{"compound": "SSe3W2", "space_group": "P3m1", "system": "Li(i) (q = 0), 24-atom supercell, referenced to the pure elements", "method": "PBE+D3(BJ)", "formation energy E_f [eV]": -0.33}
{"compound": "Ni2Pt", "space_group": "I4/mmm", "system": "(100) surface, 5.3 Å thick layer", "method": "LDA", "work function Φ [eV]": 5.48}